First-principles data

1. Pb1 S2 Sn1 (#11): rSCAN (remark: doubtful: it includes the strain energy of another functional's geometry) ΔE relative to the Pmc21 configuration 18.11 meV atom⁻¹